Simulation summary

With r²SCAN, we obtain for orthorhombic Sc2Ni2Pb in Cmmm, No. 65 a V/N of 17.9 Å^3/atom. Calculations on orthorhombic CaPtAl2 in Cmcm, No. 63 with r²SCAN yield a V/N of 20.0 Å^3/atom.